We ran TASK on a-Y2O3/a-SiO2 interface with a nearby oxygen vacancy (1.7 Å into the amorphous Y2O3 from interface 1, at a site bonded to 4 Y) (remark: one site in one model; a metastable level in HSE06; the same calculation in HSE06 missed its lab check) and found that its Et − Ev (+1/0), a-Y2O3 is 3.77 eV.
When CH3Br on the (110) surface of tungsten is calculated with detailed balance with unit sticking on rev-vdW-DF2 (remark: this method missed its lab check on binding energies), the log10 of the thermal desorption rate constant k_des in s⁻¹ at 200 °C is 6.6, the log10 of the thermal desorption rate constant k_des in s⁻¹ at 300 °C is 8.1 and the log10 of the thermal desorption rate constant k_des in s⁻¹ at 400 °C is 9.1.
When iron substituting for zirconium (FeZr) in ordered Hf0.5Zr0.5O2 in P-1 (an ordered alloy) is calculated with DFT-HSE06 (remark: this charge state isn't settled), the distance between Fe and its nearest neighbor O in the -2 charge state is 2.08 Å and the off-centre displacement of the Fe atom at charge -2 is 0.08 Å.
We ran r2SCAN with semicore states on a Ga atom (bonded to 4 O at 1.85 to 1.90 Å) in amorphous gallium-zinc oxide (5:1 Ga:Zn) (defect-free, quenched sample 3) (remark: such values missed their lab check; a learned potential made the glass) and found that its nuclear quadrupole coupling constant C_Q of ⁷¹Ga is 20.9 MHz.